Computed values

Within scalar-relativistic r²SCAN, an isolated neutral Se–I atom pair (lowest electronic state found, spin-unrestricted) is found to have a ⟨S^2⟩ at 0.7 Å separation of 3.76, a ⟨S^2⟩ at 0.8 Å separation of 0.76, a ⟨S^2⟩ at 0.9 Å separation of 0.76, a ⟨S^2⟩ at 1 Å separation of 0.76, a ⟨S^2⟩ at 1.1 Å separation of 0.76 and a ⟨S^2⟩ at 1.2 Å separation of 0.76. Within r²SCAN+rVV10, polar orthorhombic (Pca21) HfO₂ with Si on 6.25% of the cation sites ((111) film at -2% biaxial strain, one quasi-random Hf30Si2O64 cell, uniform polarization reversal with the polar and spacer layers swapping roles) (remark: not checked against measurements) is found to have an energy difference between the reversed and initial states at fixed dopant positions of 0.0 meV per formula unit, a P_s along c (ΔP/2) of 44.1 μC/cm2 and an out-of-plane component of the spontaneous polarization (P_s) of 26.5 μC/cm2. Within r²SCAN+rVV10, the reaction MoCl5 → MoCl4* + Cl* at a full inhibitor layer of acetic acid (bound by AcOH → C2H3O2* + ½ H2; 7.6 per nm²) on bare Ru(0001) (1.57 nm² cell) (remark: the inhibitors move aside, over an unknown barrier) is found to have a length of the reacting Mo–Cl bond in the transition-state structure of 3.91 Å and a length of the reacting Cl–Ru bond in the transition-state structure of 3.39 Å. Within RPBE//r²SCAN+rVV10, the etch reaction ScF3(s) + NH3(g) → ScF3(NH3)(g) of bulk ScF3 (space group Pm-3m) (remark: only r2SCAN+rVV10 has a lab check's verdict) is found to have a ΔE_rxn per atom removed (overall reaction) of 1.26 eV. the aqueous cleavage of the Si-O bond of SiF3-OSi(CH3)3 (a cluster model of a silylated oxide or low-k film) by acid hydrolysis with H3O⁺ (3 further explicit waters, etchant at 1 mol/L, associative path) was studied in ωB97M-V/SMD//B3LYP-D4 (remark: this method missed its lab check), where its reactant complex (RC) electronic energy relative to infinitely separated reactants equals -28.3 kJ mol⁻¹, its first-intermediate (adduct) electronic energy relative to the free reactants equals -22.1 kJ mol⁻¹, its electronic energy of TS2 (H transfer) relative to the separated reactants equals -3.9 kJ mol⁻¹, its relative electronic energy of the second intermediate (adduct, separated reactants set to zero) equals -13.8 kJ mol⁻¹, its TS3 electronic energy (H transfer, vs. free reactants) equals -2.1 kJ mol⁻¹ and its electronic energy of the post-reaction complex with respect to the separated reactants equals -6.6 kJ mol⁻¹. Within r²SCAN on r²SCAN+rVV10 geometries, an O atom (bonded to C, and to Zr of the surface; accepting an H bond from O) of intact adsorbed acetylacetone (enol) on hydroxylated monoclinic ZrO2(-111), with 4.5 bridging OH per nm² (coverage 0.75 per nm²) (remark: at best metastable, as a reacted form is lower; a bond of the surface opens) is found to have a ground-state Bader charge of O of -1.26 e, a Bader atomic charge q(O) in the core-hole final state, hole charge counted of -0.74 e and an adsorbate Bader electron gain in the core-hole state (overstates charge transfer) of 0.27. Cu_C in Ta₂C (space group P3̄m1) was studied in DFT-r2SCAN (remark: not checked against measurements), where its solution energy of Cu relative to bulk Cu and diamond equals 5.99 eV. Within transition-state theory on rev-vdW-DF2//r²SCAN+rVV10, the reaction RuCp2 → C10H9Ru* + H* (by C-H scission, with the H going to the surface's N; RuCp2 = bis(cyclopentadienyl)ruthenium) at a full inhibitor layer of ethanol (bound by EtOH → C2H5O* + ½ H2; 6.7 per nm²) on TiN (100), bare (1.78 nm² cell, gas at 10 Pa) (remark: not checked against measurements; from a constrained structure, not a true saddle; with estimated vibrations) is found to have a common logarithm of the forward reaction rate coefficient (per second, from the adsorbed state) at 250 °C of -28.3. The reaction Ta(NMe2)5 → Ta(NMe2)4* + NMe2* (Ta(NMe2)5 = pentakis(dimethylamido)tantalum) at a full inhibitor layer of bis(dimethylamino)dimethylsilane (bound by SiMe2(NMe2)2 → SiC4H12N* + C2H6N*; 1.3 per nm²), less one molecule per cell, on clean (110) surface of tungsten (1.48 nm² cell) was studied in r²SCAN+rVV10, where its length of the reacting Ta–N bond in the transition-state structure equals 2.98 Å and its length of the reacting N–W bond in the transition-state structure equals 2.15 Å. Pd at the coincidence interface of Cu(111) with O-terminated α-quartz SiO2(0001) (one solute atom per 0.66 nm², matched at 4:1 surface cells, rotated by 0°, SiO2 strained by 2.8% and 2.8%) was studied in RPBE (remark: not checked against measurements; an idealized interface, with no sites tried inside the SiO2), where its E_seg at the most favorable segregation site, relative to a substitutional site in bulk Cu (negative if bound) equals 0.06 eV. Within r²SCAN+rVV10, one Re atom on suspended single-layer 1T-SnS₂ with a closest-spaced pair of V_S, one per face (where it lands) (remark: this method missed its lab check) is found to have a normal distance to the central plane of the 2D layer of 1.08 Å. Within DFT-HSE06, Pb_Si in α-quartz SiO₂ (charge +1, spin 1/2, about C1 symmetry, nucleus: Si with 4 O at 1.60 to 1.64 Å, 3.35 Å from the atom with the most spin) (remark: HSE06, which gave the structure, may spread the hole too far; the isotropic part lacks core polarization) is found to have a ²⁹Si isotropic hyperfine coupling constant of 2.52 MHz and an anisotropic ²⁹Si hyperfine constant b (A∥ = a + 2b) of -0.44 MHz.